Calculated properties

When the reaction O-Ni(C5H5)* + N2H4 → O-Ni(NHNH2)* + CpH (co-reactant's ligand exchange; following O-H* + NiCp2 → O-Ni(C5H5)* + CpH; the grafted Ni is bonded to one O of the surface) on α-cristobalite SiO2(101) terminated by 4.9 non-geminal single silanol groups per nm² (1.63 nm² supercell) is calculated with transition-state theory on r2SCAN+rVV10 (remark: this method missed its lab check on barriers; the products lie above the transition state), the base-10 logarithm of the per-site rate (s⁻¹, per free site) of barrier crossing from the gas at 1 Torr and 300 °C is -2.2, the base-10 logarithm of the per-site rate (s⁻¹, per free site) of barrier crossing from the gas at 1 Torr and 400 °C is -1.8, the common logarithm of the rate constant in s⁻¹ for the adsorbed reactant to cross the barrier at 100 °C is -7.4, the common logarithm of the rate constant in s⁻¹ for the adsorbed reactant to cross the barrier at 200 °C is -3.2, the common logarithm of the rate constant in s⁻¹ for the adsorbed reactant to cross the barrier at 300 °C is -0.4 and the common logarithm of the rate constant in s⁻¹ for the adsorbed reactant to cross the barrier at 400 °C is 1.5.